First-principles data

CaMgGa3 in I-4m2; MACE-MPA-0 (machine-learned potential); polycrystalline shear modulus in the Voigt-Reuss-Hill approximation 25.14 GPa; VRH Young's modulus 62.89 GPa; elastic stiffness c11 69.08 GPa; elastic stiffness c12 26.52 GPa; elastic stiffness c13 26.60 GPa; elastic stiffness c33 81.66 GPa
Al$_{2}$Cu$_{3}$In$_{3}$Ni$_{2}$ in Cm, monoclinic; DFT-r2SCAN; E$_{f}$ -0.19 eV/atom
Al2O3 in P63/mmc; HSEsol; calculated bandgap 6.15 eV [expt.: Al2O3 (α, R-3c): band gap 8.8 eV (direct)]
GaIn$_{5}$Y$_{6}$ in Cmmm, orthorhombic; HSEsol; calculated bandgap 0.00 eV
AuPSr (11$\bar{2}$0) in P6$_{3}$/mmc, hexagonal, d$_{slab}$ = 6.5 Å; DFT-r2SCAN; surface energy 0.91 J m-2
Ga$_{2}$Ge$_{2}$Y$_{3}$ in C2/m, monoclinic; AM05 (remark: doubtful: it includes the strain energy of another functional's geometry); E$_{f}$ -0.80 eV/atom
AgAu (10$\bar{1}$0) in P$\bar{3}$m1, trigonal, d$_{slab}$ = 9.9 Å; DFT-HSE06 (remark: doubtful: the cells may differ in a second way, such as a distortion that only some of them made, so their differences needn't come from the stated change); work function 4.73 eV
GeSbTe3 in P21/m; DFT (LDA); N(E) within ~0.4 eV of E$_{F}$ 0.518 states/eV per atom